Computed values

With DFT-r2SCAN, we obtain for a Zn atom (bonded to 4 O; 3.38 Å from the defect) at an O vacancy holding two H (charge +2; as one H on metal and a hydroxyl; the missing O was bonded to 2 In and 1 Zn; nearest metals In at 2.1 Å, In at 2.1 Å, Zn at 2.6 Å, Zn at 3.6 Å and Zn at 3.6 Å) in low-density amorphous InGaZnO₄ (5.53 g/cm³) (remark: not checked against measurements; a learned potential made the glass; without the cell's charged background, about 0.2 eV higher per unit of positive charge; with the core hole its sign may differ) an initial-state Zn 1s binding-energy shift (relative to its element's mean in the defect-free film) of -0.27 eV and an initial-state Zn 1s binding-energy shift (relative to the same atom without the defect) of 0.06 eV.